Calculated properties

Ba2SrCl6 (space group P-62m) / vdW-DF3-opt2 / electron effective mass 0.58 m_0
hexagonal molybdenum ditelluride (space group P-6m2, no. 187), under 2 GPa pressure / LDA (VWN) / directionally averaged hole effective mass (harmonic mean) 2.009 m_0
rhombohedral CrCoF6 (space group R-3, no. 148) / r²SCAN+rVV10 / ΔE_f -2.65 eV atom⁻¹
monoclinic C12H16CdN2S8 (space group C2/m, no. 12) / r²SCAN+rVV10 / calculated E_g^dir 1.585 eV
trigonal ZrPtSe2Te2 (space group P-3m1, no. 164) / vdW-DF3-opt1 (remark: doubtful: it includes the strain energy of another functional's geometry) / ΔE_f -0.85 eV atom⁻¹
cubic CuIr7 (space group Fm-3m, no. 225) / DFT-r2SCAN / S-wave velocity of the polycrystalline material 2.943 km/s / Debye temperature Θ_D from the average sound velocity 405.1 K
Ti3Ru2Ir (space group P4/mmm) / OFR2 / density of states within about 0.4 eV of the Fermi energy 0.776 states/eV per atom
tetragonal Li2SrGeSe4 (space group I-42m, no. 121) / mBEEF / calculated E_g^dir 2.060 eV